Computed values

When Y replacing Gd (Y_Gd) (3-fold site) in Gd₃CI₃ (P2₁/m) (1 in 12) is calculated with PET-OMat-S (machine-learned potential), the substitution energy E_sub is -0.02 eV.
We ran GGA-PBEsol on Ti₃Pt₂Ni (P2₁/m) and found that its unit-cell parameter a is 5.274 Å, its unit cell dimension b is 4.328 Å, its lattice constant c is 7.816 Å, its calculated density is 11.18 g cm⁻³, its average nearest-neighbor distance is 2.567 Å and its conventional unit cell angle β is 99.45 deg.
We ran HISS on the (010) surface of Cd₂HgTe₃ (Cc) (6.9 Å film) and found that its CBM depth below vacuum is 3.66 eV.
When BaI₂O₆ (C2/c) is calculated with HSE, the calculated Eg is 5.10 eV.
We ran rMS-RPBEl on Mo replacing W (Mo_W) in TaV₂W₂Si₁₀ (I4/mmm) (25% Mo) and found that its near-Fermi-level density of states (DOS, window half-width ≈ 0.4 eV) is 0.285 states/eV per atom.
When B replacing C (B_C) in Ta₂Mo₂CN (P3̄m1) (1 in 4) is calculated with HSE, the near-Fermi-level density of states (DOS, window half-width ≈ 0.4 eV) is 0.421 states/eV per atom.
We ran GGA-PBEsol on Sb replacing Si (Sb_Si) in Cu₂MnSiSe₄ (I4̄2m) (1 in 4) and found that its substitution energy E_sub is 1.24 eV.
When the (001) surface of NbNi4P2 (P42/mnm) (5.3 Å film) is calculated with PBEsol+DMFT, the maximum long-time d-shell magnetic moment in the paramagnetic phase is 0.177 Bohr magnetons, the largest instantaneous d-shell moment m_inst is 1.750 Bohr magnetons and the effective mass enhancement is 1.407.
We ran r²SCAN+SOC on a neutral vacancy on the Au sublattice (V_Au) (next to 6 Ba and 1 Pt) in Ba₆PtAu₂Zn (R3) (30-atom cell) and found that its near-Fermi-level density of states (DOS, window half-width ≈ 0.4 eV) is 0.839 states/eV per atom.
We ran HISS on InAlS₂ (C2/m) and found that its near-Fermi-level density of states (DOS, window half-width ≈ 0.4 eV) is 0.023 states/eV per atom.
We ran HSE on the (001) surface of In₂HfCl₂Br₄ (C2/m) (6.0 Å film) and found that its surface formation energy is 0.03 J m⁻².
We ran r²SCAN on the (001) surface of TiNbAu (P4/nmm) (9.2 Å film) and found that its average nearest-neighbor distance is 2.794 Å, its geometric slab thickness excluding atomic radii is 7.625 Å and its minimum interatomic distance is 2.780 Å.